crystal & symmetry & system & functional & remark & result \\
\hline
CF adsorbed on the clean Ru(0001) surface & - & molecularly adsorbed at 0.99 per nm² & rev-vdW-DF2 & - & shortest interfacial C-Ru bond, adsorbate C to substrate Ru 2.02 Å \\
HI adsorbed on bare Si(100), with buckled dimers (p(2×2)) & - & coverage 0.85 per nm², intact & r2SCAN+rVV10 & at best metastable, as a reacted form is lower in r2SCAN+rVV10 & q_ads (Bader, net) -0.02 e; vacuum level shift ΔE_vac due to adsorption -0.13 eV \\
amorphous In-Ga-Zn oxide (In:Ga:Zn = 3:2:1) & - & O vacancy holding one H (charge +1) & DFT-r2SCAN & not checked against measurements; a learned potential made the glass; without the cell's charged background, about 0.2 eV higher per unit of positive charge; with the core hole its sign may differ; some sites include a lasting rearrangement of the glass & initial-state O 1s binding energy shift (averaged over O atoms within 4 Å of the defect, relative to the same atoms in the defect-free structure, mean of 6 sites) 0.16 eV; initial-state O 1s core-electron binding energy shift (ΔCEBE) from the same atoms in the defect-free host, averaged over O within 4 Å of the defect, minimum of 6 sites sampled 0.01 eV; highest of 6 per-site averages of the initial-state O 1s XPS binding energy shift for oxygen within 4 Å of the defect, with respect to the same atoms in its absence 0.35 eV \\
low-cristobalite SiO₂ (101) facet terminated by single silanols at 4.9/nm² & - & C atom (in C9H24N3Zr; bonded to 3 H and N; 3.9 Å above the adsorbate-free surface's top heavy atom; one of 2 alike) of the adsorbed product of the step O-H* + Zr(NEtMe)4 → O-Zr(NEtMe)3* + HNEtMe, at a coverage of 0.61/nm² & HSE06 ΔSCF on r2SCAN+rVV10 geometries & not checked against measurements; the product may have lower forms & ΔE_B(C 1s) relative to C bound to 3 H and N in TEMAZr vapor -0.07 eV \\
amorphous In-Ga-Zn oxide (In:Ga:Zn = 3:1:1) & - & In atom (bonded to 6 O; 3.97 Å from the defect) at interstitial H (charge +1; as a hydroxyl; nearest metals In at 2.5 Å, Zn at 2.6 Å, In at 2.8 Å, In at 2.8 Å and Zn at 2.8 Å) & LAK on r2SCAN geometries & such values missed their lab check, which had only other elements; a learned potential made the glass; includes a lasting rearrangement of the glass & C_Q (e²qQ/h) of ¹¹⁵In -174 MHz \\
the reaction Zr(CH3)Cp2* → Zr(CH3)(Cp)* + (Cp)* on Si-terminated ZrSi2(021) (axes c < a < b) & - & - & harmonic transition-state theory on optB88-vdW//rev-vdW-DF2 & the same calculation in rev-vdW-DF2 missed its lab check on barriers; DFT didn't follow the whole path; further bonds break past the saddle & base-10 logarithm of the forward reaction rate constant in s⁻¹ at 200 °C 5.7; base-10 logarithm of the forward reaction rate constant in s⁻¹ at 300 °C 7.1; base-10 logarithm of the forward reaction rate constant in s⁻¹ at 400 °C 8.1; log10 of the backward rate constant in site⁻¹ s⁻¹ at 300 °C and unit coverages 4.6 \\
Ge(110) with adsorbed H covering the rest of the surface & - & band of the Si-H stretch of SiH bonded to two Cl and Ge (one mode per cell) at the reacting site after the step SiH2Cl2(g) → SiHCl2* + H* (at two bonded surface atoms (bare Ge and bare Ge)), cell area 1.4 nm² & r2SCAN+rVV10 & the product may have lower forms & harmonic normal-mode frequency 2243 1/cm; fundamental frequency in the Morse oscillator model 2163 1/cm; harmonic wavenumber ν̃ of the deuterated analogue (D instead of H) 1614 1/cm \\
GaInO₄Zn & P2/m, no. 10 & pair made of nitrogen on the oxygen site and nitrogen on the oxygen site, Ga and Zn ordered in rows, charge +3, spin 1/2, on the O site with 2 Ga and 2 Zn at a mean 1.99 Å and the O site with 1 Ga and 3 In at a mean 2.15 Å, about Cs symmetry, nucleus: Ga with 3 O at 1.80 to 1.83 Å and 1 N at 1.98 Å, 2.47 Å from the atom with the most spin & PBEsol on HSE06 geometries & - & Voronoi spin population of the atom 0.052 electrons \\
gaseous WI5 & - & - & ωB97M-V//PBE0-D3(BJ) & - & ground-state multiplicity 2 \\
gas-phase reaction Si(NiPr2)(OMe)3 → SiH(OMe)3 + iPrN=CMe2 & - & - & r2SCAN-D4//PBE0-D3(BJ) & not checked against measurements & Δ‡H at 298 K (one step) 263.6 kJ mol⁻¹ \\
bare TiN(100) & - & O atom (bonded to Ti of the surface) of adsorbed atomic O, coverage 0.86 per nm² & r2SCAN ΔSCF on r2SCAN+rVV10 geometries & its lab check passed, but had no case like this; a bond of the surface opens & O 1s binding energy (referenced to the Fermi level, calibrated to one measured line) 528.96 eV \\
Langmuir–Hinshelwood step MoO₂Cl₂* + H* → MoO₂Cl* + HCl* on the (321) surface of Mo precovered with 10.8 H per nm² & - & surface cell area 1.11 nm² & RPBE//rev-vdW-DF2 & the layer rearranges into a higher form than its reference, and a lower one may exist; only an estimate, as no saddle converged; the clean surface's value is doubtful & difference in gas-referenced transition-state energy between the covered and clean surfaces (covered − clean) 1.69 eV \\
ionizing electron–molecule collision e + Mo(N₂) → N₂ + Mo⁺ + 2e in the gas phase & - & - & PBE0-D3(BJ)//ωB97X-D3(BJ) & not checked against measurements & thermodynamic threshold energy at 0 K 7.21 eV \\
gaseous HfCl3(SMe) & - & name: trichloro(methanethiolato)hafnium & binary-encounter-Bethe (BEB) theory on Hartree-Fock orbitals with an ωB97M-V threshold & not checked against measurements; Hartree-Fock's electronic state may differ from DFT's & ionization rate constant K_iz for Maxwellian electrons at T_e = 2 eV 3.5e-16 m³/s; ionization rate constant K_iz for Maxwellian electrons at T_e = 3 eV 3.2e-15 m³/s; ionization rate constant K_iz for Maxwellian electrons at T_e = 5 eV 2.3e-14 m³/s; ionization rate constant K_iz for Maxwellian electrons at T_e = 10 eV 1.3e-13 m³/s \\
gaseous SbI & - & name: antimony monoiodide & ωB97M-V//ωB97X-D3(BJ) & not checked against measurements & vertical ionization energy 8.05 eV; adiabatic ionisation potential (AIP) 8.02 eV; adiabatic electron affinity 1.71 eV \\
uncovered (111) face of copper & - & N atom (bonded to H and 2 C, and to Cu of the surface) of intact adsorbed HNMe2, at a coverage of 1.14/nm² & r2SCAN ΔSCF on r2SCAN+rVV10 geometries & not checked against measurements & core-level N 1s binding-energy shift (relative to N bonded to H and 2 C in gaseous HNMe2, after adding the adsorbate-free surface's work function) -0.16 eV; initial-state part of the N 1s shift (relative to N bonded to H and 2 C in gaseous HNMe2, after adding the adsorbate-free surface's work function) 2.70 eV; final-state (screening) part of the N 1s shift (relative to N bonded to H and 2 C in gaseous HNMe2, after adding the adsorbate-free surface's work function) -2.86 eV \\
gas-phase reaction CoCp(chd) → CoCp + chd & - & chd: 1,3-cyclohexadiene & PBE0-D3(BJ) & - & shortest Co-C distance to the leaving ligand in the reactant 1.953 Å; longest Co-C(leaving ligand) distance in the reactant geometry 2.000 Å; total Wiberg-Mayer bond order to the leaving ligand 1.81; Q_Bader(L), L = leaving ligand, reactant geometry -0.34 e; D_e to unrelaxed fragments 424 kJ mol⁻¹ \\
zinc-blende SeZn & - & phosphorus on the selenium site & DD-RSH-CAM & a lower state may be missing; a charge may not be stable; a further charge may be stable; this method missed its lab check & highest stable charge state 1 e \\
ordered inverse spinel O₄SnZn₂ & P4₁22, no. 91 & chlorine interstitial, chemical potentials referenced to the elemental phases & rev-vdW-DF2 with HSE06 band edges & a lower state may be missing; not checked against measurements & formation energy with the Fermi level at midgap 2.89 eV; preferred defect charge q with the electron chemical potential at mid-gap 1 e \\
the reaction SiI2CH3* → CH3* + SiI2* on Si-terminated TiSi(210) (axes b < c < a) & - & - & harmonic transition-state theory on r2SCAN+rVV10//rev-vdW-DF2 & the same calculation in rev-vdW-DF2 missed its lab check on barriers; a bond is so stretched that an adsorbate may be little more than its pieces; further bonds break past the saddle & log10 of the backward rate constant in site⁻¹ s⁻¹ at 300 °C and unit coverages 1.2 \\
polar o-HfO₂ (011) (bulk Pmn2_1, free-standing slab, 5 cation layers) & - & indexed on a 3.4 × 5.1 × 3.8 Å cell, in-plane lattice relaxed, with areas as cut, bare, faces named by its polarization as cut & r2SCAN+rVV10 & not checked against measurements; the film left that phase as it relaxed, and what it became depends on the search & mean bond length in cation plane 1 from the P+ surface 2.100 Å; mean bond length in cation plane 2 from the P+ surface 2.119 Å; mean bond length in cation plane 3 from the P+ surface 2.119 Å; mean bond length in cation plane 4 from the P+ surface 2.119 Å; mean bond length in cation plane 5 from the P+ surface 2.100 Å \\
NiHCl adsorbed on Al/Ni-terminated NiAl(110) & - & - & optB88-vdW//rev-vdW-DF2 & the same calculation in rev-vdW-DF2 missed its lab check & ΔE_form with Ni(s) and HCl(g) as reference states -0.97 eV \\
clean (110) facet of W & - & tetraisopropoxohafnium adsorbed on a full inhibitor layer of aniline (bound by aniline → C6H6N* + ½ H2; 2.0 per nm²), supercell area 1.48 nm², p_gas = 10 Pa & transition-state theory on rev-vdW-DF2//r2SCAN+rVV10 & not checked against measurements; with estimated vibrations & log10 θ_eq of the intact molecule at 250 °C, neglecting reactions -2.9 \\
amorphous InGaZnO_x (In/Ga/Zn molar ratio 5/1/3) & - & Zn atom (bonded to 4 O; to 5 O without the defect; 2.54 Å from the defect) at an O vacancy holding two H (charge 0; as two H on metals; the missing O was bonded to 3 In and 1 Zn; nearest metals In at 2.0 Å, In at 2.5 Å, Zn at 2.5 Å, In at 2.7 Å and In at 2.8 Å) & HSE06 on r2SCAN geometries & such values missed their lab check; a learned potential made the glass; includes a lasting rearrangement of the glass & ⁶⁷Zn quadrupole coupling C_Q (eQV_zz/h) 42.2 MHz \\
gaseous AlH2(AsH3) & - & name: (arsine)dihydridoaluminium & B2GP-PLYP-D3(BJ)//ωB97X-D3(BJ) & not checked against measurements & vertical ionization energy 6.66 eV; adiabatic ionisation potential (AIP) 5.85 eV; EA (vertical) 0.41 eV; adiabatic electron affinity 0.82 eV; anion VDE 1.15 eV \\
the aqueous cleavage of the Ga-Sb bond of Ga(OH)2(H2O)-SbH2 (a cluster model of GaSb) by H3PO4 & - & 3 further explicit waters, etchant at 1 mol/L, a path on which the metal first binds the new group & LC-ωPBE-D3(BJ)/SMD//B3LYP-D4 & this method missed its lab check; includes the metal's uptake of water; the metal may hold too few waters & Gibbs energy change ΔG for forming the prereaction complex from the separated reactants at 25 °C -21.8 kJ mol⁻¹; G(TS1) − G(separated reactants) for Ga–O formation at 25 °C 12.6 kJ mol⁻¹; G_rel of the 1st intermediate (intact bond, new metal-bound group other than H2O, T = 25 °C, referenced to separated reactants) -30.5 kJ mol⁻¹; TS2 free energy vs. free reactants (2 H transfers, 25 °C) 45.0 kJ mol⁻¹; ΔG(IM2) relative to isolated reactants (bond unbroken, new metal-bound group other than H₂O, T = 25 °C) 4.7 kJ mol⁻¹; ΔG‡ for Ga-Sb bond cleavage via TS3 measured from the separated reactants at 25 °C 30.7 kJ mol⁻¹ \\
gaseous HNiPr2 & - & name: diisopropylamine & binary-encounter-Bethe (BEB) theory on Hartree-Fock orbitals with an ωB97M-V threshold & not checked against measurements & electron-impact TICS at 70 eV 18.4 Å²; electron-impact TICS at 100 eV 18.0 Å²; electron-impact TICS at 200 eV 14.3 Å²; electron-impact TICS at 500 eV 8.40 Å²; electron-impact TICS at 1000 eV 5.09 Å² \\
amorphous Al₂O₃ bearing 7.2 OH groups per square nanometer & - & O atom (bonded to H and C; donating an H bond to O) of intact adsorbed HCOOH, at a coverage of 0.90/nm² & PBEsol ΔSCF on r2SCAN+rVV10 geometries & one small patch, and a learned potential made the glass; the surface is metastable, as it has a lower form; at best metastable, as a reacted form is lower; less sure, as electrons probably drifted into a level that the hole pulls down & O 1s XPS binding energy referred to the vacuum level of the surface before adsorption and calibrated to a single measured peak 539.52 eV; ΔBE(O 1s) vs. the substrate peak 3.47 eV \\
gas-phase reaction Hf(CH3)2Cp2 → Hf(CH2)Cp2 + CH4 & - & - & optB88-vdW//PBE0-D3(BJ) & the same calculation in ωB97M-V missed its lab check on main-group barriers; the saddle lies below the separated products & one-step enthalpy of activation, 298 K 156.9 kJ mol⁻¹ \\
hexagonal La2O3 & P-3m1 & interstitial O, charge -1, spin 1/2, about C2h symmetry, nucleus: O with 4 La at 2.35 to 2.41 Å and 1 O at 2.47 Å, 2.47 Å from the atom with the most spin, mean of 2 alike & DD-PBE0 on HSE06 geometries & this charge is never the stable one & ¹⁷O isotropic hyperfine coupling constant -21.1 MHz; b(¹⁷O) in A∥ = a + 2b -18.9 MHz; ¹⁷O quadrupolar coupling constant C_Q -0.75 MHz; Voronoi spin population of the atom 0.108 electrons \\
TiSi₂(131) surface step CH₂NH₂(ad) → CH₂NH(ad) + H(ad) (Strukturbericht C54, Si/Ti-terminated, cell edges a < b < c) & - & - & rev-vdW-DF2 & not checked against measurements & ΔE_rxn (species adsorbed separately) -0.12 eV \\
H/Si₀.₅Ge₀.₅(100)-(2×1) with two H per dimer (one on each atom) & - & band of the symmetric C-H stretch of CH3 bonded to N (6 modes per cell) at the reacting site after the step Si-H* + Hf(NMe2)4 → Si-Hf(NMe2)3* + HNMe2, cell area 1.2 nm² & DFT-PBEsol & not checked against measurements; one random arrangement of the alloy; the product may have lower forms; rough, from few k-points & infrared intensity per cell, sum of the two in-plane polarizations 490 km/mol \\